Computed values

Within r²SCAN, HfZr2Ni3PdAs4 [Pm] is found to have an enthalpy of formation of -0.84 eV per atom.

Within r2SCAN+rVV10, triclinic C15H9NO3 [P-1] is found to have a computed E_g (direct) of 2.56 eV.

Within r²SCAN, tetragonal BiOSe [I4/mmm] is found to have an absolute value of eQV_zz/h at the oxygen nucleus of 0.450 MHz, a highest nuclear quadrupole resonance frequency of oxygen of 0.135 MHz, a Se-site V_zz of 54.0 ×10²¹ V/m² and an electric field gradient asymmetry η at the selenium nucleus of 0.00.

Within r2SCAN + spin-orbit coupling, orthorhombic Cs3TlTe4 [Immm] is found to have a valence-band spin splitting Δ_v of 0.00 meV, a valence-band linear Rashba/Dresselhaus spin-splitting coefficient of 0.00 eV Å, a conduction-band spin splitting of 0.00 meV and a spin-splitting strength α in the conduction band of 0.00 eV Å.